DFT results

Task: estimate the a collision-limit estimate on r2SCAN-D4//PBE0-D3(BJ) result for the gas-phase reaction Ta(nBu)Cl4 → TaCl4 + nBu (remark: not checked against measurements).
Answer: common logarithm of an upper bound on the high-pressure-limit rate constant in s⁻¹ at 200 °C -2.3, common logarithm of an upper bound on the high-pressure-limit rate constant in s⁻¹ at 300 °C 1.7 and common logarithm of an upper bound on the high-pressure-limit rate constant in s⁻¹ at 400 °C 4.5

Task: estimate the r2SCAN result for an In atom (bonded to 5 O; 3.74 Å from the defect) at an O vacancy holding one H (charge +1; as H on metal; the missing O was bonded to 1 In, 1 Ga and 1 Zn; nearest metals In at 2.1 Å, Zn at 2.4 Å, Ga at 3.3 Å, In at 3.5 Å and Zn at 3.7 Å) in low-density a-InGaZnO₄ model with ρ = 5.24 g·cm⁻³ (remark: such values missed their lab check, which had only other elements; a learned potential made the glass; includes a lasting rearrangement of the glass).
Answer: ¹¹⁵In NMR quadrupolar coupling parameter C_Q 255 MHz and electric-field-gradient (EFG) asymmetry η 0.19